DFT results

formula, space group, theory, remark, enthalpy of mixing ΔH_mix from the R3 end members Bi2ScAlO6 and La2ScAlO6 [meV/atom]
rhombohedral LaBiScAlO6, R3, DFT-PBE, doubtful: it includes the strain energy of another functional's geometry, 7.216